Computed values

We ran r²SCAN with HSE06 band edges on CdSe (000-1) contacted by Pt2Si (remark: this method failed a lab check: a barrier's change between two contacts on one III–V crystal; this method failed a lab check: a barrier's change between two nitrides or other such compounds on Si or Ge) and found that its electron barrier height is 0.29 eV and its hole barrier height is 1.13 eV. We ran r²SCAN with HSE06 band edges on Ge (100) contacted by ZrZn (remark: this method failed its lab check) and found that its electron barrier height is 0.51 eV and its hole barrier height is 0.14 eV. We ran r2SCAN on Ge in place of Si at the interface of C54-TiSi2(111) on Si(001) (1.12×10¹⁴ per cm²) (remark: an idealized interface; this method failed its lab check) and found that its electron Schottky barrier height is 0.33 eV and its ΦBp is 0.45 eV. When a P-3m1 Ag2F (10-10)/I-42d CaGeN2 (101) stack is calculated with r²SCAN+rVV10 with HSE06 band edges (remark: this method failed a lab check: a barrier's change between two metals on one substrate), the electron barrier height is 3.38 eV and the hole barrier height is 0.63 eV. We ran r²SCAN+rVV10 with HSE06 band edges on a Cmcm TaB (010)/R3m BaTiO3 (11-20) stack (remark: this method failed a lab check: a barrier's change between two metals on one substrate) and found that its electron barrier height is 0.30 eV and its hole barrier height is 3.36 eV. When the Ca-terminated CaZrO3 (010)–Pt (111) interface is calculated with r²SCAN+rVV10 with HSE06 band edges, the electron barrier height is 2.61 eV. We ran r²SCAN+rVV10 with HSE06 band edges on the HfSiO4 (101)–Rh (001) interface and found that its electron barrier height is 3.90 eV. When diamond (100) contacted by Cr3Ge is calculated with r²SCAN with HSE06 band edges (remark: this method failed its lab check), the electron barrier height is 3.56 eV and the hole barrier height is 1.73 eV. When P4/mmm MnGa(001) on Cmcm SnSe(010) is calculated with r²SCAN+rVV10 with HSE06 band edges (remark: this method failed a lab check: a barrier's change between two metals on one substrate), the electron barrier height is 0.42 eV and the hole barrier height is 0.07 eV. We ran r²SCAN+rVV10 with HSE06 band edges on the NbS2/monolayer antimonene contact (remark: this method failed a lab check: a barrier's change between two contacts, against spectra) and found that its electron barrier height is 1.466 eV and its hole barrier height is 0.003 eV. When Si (110) contacted by GdSi, with H segregated at the interface is calculated with r²SCAN with HSE06 band edges (remark: this method failed its lab check; 4f levels left out), the electron barrier height is 0.48 eV and the hole barrier height is 0.64 eV. When 6H-SiC (0001) contacted by TaRh3 is calculated with r²SCAN with HSE06 band edges (remark: this method failed its lab check), the electron barrier height is 1.03 eV and the hole barrier height is 1.88 eV. We ran r²SCAN+rVV10 with HSE06 band edges on Ni(111) on HfSiO4(101) (zircon structure) and found that its electron barrier height is 3.73 eV. We ran r²SCAN+rVV10 with HSE06 band edges on the Sr-terminated SrZrO3 (010)–Ce (111) interface and found that its electron barrier height is 0.72 eV. We ran r²SCAN+rVV10 with HSE06 band edges on monolayer phosphorene on Ru(11-20) (remark: the sheet didn't stay whole; this method failed a lab check: a barrier's change between two contacts, against spectra) and found that its electron barrier height is 0.60 eV and its hole barrier height is 0.918 eV. When the Sr2TiO4 (001)–Ru (0001) interface is calculated with r²SCAN+rVV10 with HSE06 band edges (remark: the interface didn't stay intact), the electron barrier height is 1.38 eV.